First-principles data

formula, symmetry, functional, mean distance between the strontium site and the 6 closest atoms [Å]
SrZrTi2O7 (strontium zirconium titanium oxide), C2, HSE, 2.560
Sr3V2O8, C2/m, HSE, 2.650